DFT results

Q: What does r2SCAN+rVV10 give for the LiAgIn2Te4 (102) surface in I-4?
A: The γ_surf is 0.4 J m-2.

Q: What does DFT (r2SCAN) give for the (001) surface of CaCO3 in P-1?
A: The γ_surf is 0.4 J m-2.
As measured, CaCO3 (R-3c) has a surface energy of 0.23 J/m² (single crystal, solid-vapour).

Task: estimate the r2SCAN+U result for the clinopyroxene CaNiGe2O6 (010) surface.
Answer: γ_surf 0.9 J m-2

Q: What does DFT (r2SCAN) give for the (111) surface of Ni6InSi in P4/mmm?
A: The γ_surf is 1.9 J m-2.

Task: estimate the DFT (r2SCAN) result for the Li3Pd3Be2 (001) surface in P4mm.
Answer: γ_surf 0.4 J m-2

Task: estimate the DFT (r2SCAN) result for the ErPt2Cu (211) surface in P4/mmm.
Answer: γ_surf 1.7 J m-2

Task: estimate the DFT (r2SCAN) result for the Cu9Al27As17PSe18 (010) surface in Pmm2 (remark: may be polar).
Answer: γ_surf 0.7 J m-2

Task: estimate the DFT-PBEsol result for the Ti5Si3C (10-12) surface in P63/mcm.
Answer: γ_surf 2.4 J m-2